First-principles data

formula & symmetry & case & theory & result \\
\hline
monoclinic Pt3Si & - & aluminum dopant on a silicon site (Al_Si), 1 out of 8 & r2SCAN+SOC & near-Fermi-level density of states (DOS, window half-width ≈ 0.4 eV) 0.361 states/eV per atom \\
Ca2CuGe2 & C2/m & Ta substituting for Ca (11-fold site), 1 in 12 & DFT-HSE06 & near-Fermi-level density of states (DOS, window half-width ≈ 0.4 eV) 0.229 states/eV per atom \\
monoclinic Al5InN4P2 & Cm & - & TASK & near-Fermi-level density of states (DOS, window half-width ≈ 0.4 eV) 0.015 states/eV per atom \\
trigonal Ag6In4Sr & P3 & thallium dopant on an indium site (Tl_In) (11-fold site), 1 out of 12 & DFT-HSE06 & near-Fermi-level density of states (DOS, window half-width ≈ 0.4 eV) 0.343 states/eV per atom \\
CoPt3 & I4/mmm & Ir substituting for Co, 1 in 8 & HISS & near-Fermi-level density of states (DOS, window half-width ≈ 0.4 eV) 0.485 states/eV per atom; spin polarisation near the Fermi level -33.59 %; cell spin magnetic moment 27.89 μB; largest local magnetic moment (spin contribution) 2.500 μB \\
hexagonal Al3Hf3NiPt2 & P-62m & - & WC & near-Fermi-level density of states (DOS, window half-width ≈ 0.4 eV) 0.379 states/eV per atom \\
triclinic AuCuSn2 & P-1 & gallium dopant on a tin site (Ga_Sn) (site 3 of 3), 1 out of 12 & DFT-HSE06 & near-Fermi-level density of states (DOS, window half-width ≈ 0.4 eV) 0.297 states/eV per atom \\
orthorhombic AuBa3 & Cmcm & - & r2SCAN+SOC & near-Fermi-level density of states (DOS, window half-width ≈ 0.4 eV) 1.185 states/eV per atom \\